an O vacancy near the interface of Al2O3 on Ge(001), 6.0 Å into the amorphous Al2O3 from interface 2, the lower (001) face of Ge against Al2O3, at a site bonded to 3 Al by TASK (remark: one site in one model; one charge is only metastable; includes a wider rearrangement of the stack; not converged with the cell's size; a lower structure may be missing; the same calculation in HSE06 missed its lab check) => ε(+2/+1) − E_VBM, Ge 1.24 eV
interstitial H near the interface of GeO2 on Ge(111), 2.2 Å into the amorphous GeO2 from interface 1, bonded to 1 O at charge +1, bonded to 1 O at charge -1 by DFT (r2SCAN) (remark: one site in one model; one charge is only metastable; includes a wider rearrangement of the stack; the H stays a proton, with its electrons on the stack's own atoms; the same calculation in HSE06 missed its lab check) => ε(+1/-1) − E_VBM, Ge 0.36 eV
near-interfacial oxygen vacancy in the SiO₂/Ge(001) system, a-SiO₂ side, 2.8 Å from interface 2, site with 2 Si nearest neighbors by TASK (remark: one site in one model; one charge is only metastable; not converged with the cell's size; the same calculation in HSE06 missed its lab check) => ε(+2/+1) − E_VBM, Ge -0.51 eV, ε(+2/0) − E_VBM, Ge -1.21 eV
V_O–2H complex near the HfO₂/Ge(001) interface, 0.4 Å into amorphous HfO₂ from interface 1, the upper Ge(001) face against HfO₂ by hybrid DFT (HSE06) (remark: one site in one model; one charge is only metastable; the passivant doesn't stay bonded at the defect; includes a wider rearrangement of the stack; an unsure charge correction; this method missed its lab check) => ε(+4/+3) − E_VBM, Ge -0.24 eV, ε(+4/+2) − E_VBM, Ge -0.27 eV